MnFeCo6 (space group P4/mmm) by MEAM (force field) => lowest ω_opt(Γ) (< 0 if imaginary) 126.7 cm⁻¹
TiTaGe₂ (space group Pmm2) by PET-OMAD-S (machine-learned potential) => lowest ω_opt(Γ) (< 0 if imaginary) 87.61 cm⁻¹
BaPd2Sb2 (space group P4/mmm), +1% biaxial strain in the (001) plane by DFT-PBEsol => lowest ω_opt(Γ) (< 0 if imaginary) 46.95 cm⁻¹
InS (space group C2/m) by SevenNet-0+D3(BJ) (machine-learned potential) => lowest ω_opt(Γ) (< 0 if imaginary) 41.59 cm⁻¹
NaLiNb₂S₆ (space group R32) by MACE-MPA-0 (machine-learned potential) => lowest ω_opt(Γ) (< 0 if imaginary) -141.7 cm⁻¹
TiO₂ (space group P4₂/nmc), using the HfO₂ cell parameters by DFT (LDA) => lowest ω_opt(Γ) (< 0 if imaginary) -125.4 cm⁻¹, mean high-frequency relative permittivity 8.750, n_avg (long-wavelength limit, mean over directions) 2.958; vs experimental value: unstrained TiO2 (phase not stated): refractive index = 2.45 (at 4300 nm); unstrained TiO2 (rutile, P42/mnm): electronic permittivity = 7.37 (weighted mean over directions)
Ba₂ZrSnO₆ (space group P4/mmm) by MACE-MPA-0+D3(BJ) (machine-learned potential) => lowest ω_opt(Γ) (< 0 if imaginary) 75.36 cm⁻¹
wurtzite GaSb (space group P63mc) by vdW-DF-cx => lowest ω_opt(Γ) (< 0 if imaginary) 33.66 cm⁻¹
ZnSiO3 (space group C2/m), +3% uniaxial strain along [010] by DFT-r2SCAN => lowest ω_opt(Γ) (< 0 if imaginary) 85.26 cm⁻¹
fluorite-type PtAl₂ by WC => lowest ω_opt(Γ) (< 0 if imaginary) 237.5 cm⁻¹
Sr₂ZrSnO₆ (space group I4/m), uniaxial [001] strain of +1.6%, laterally clamped by DFT-PBEsol => lowest ω_opt(Γ) (< 0 if imaginary) -66.51 cm⁻¹, mean high-frequency relative permittivity 4.394, n_avg (long-wavelength limit, mean over directions) 2.096, optical anisotropy Δn (ne − no) 0.032
B4 MgSe by DFT-r2SCAN => lowest ω_opt(Γ) (< 0 if imaginary) 60.41 cm⁻¹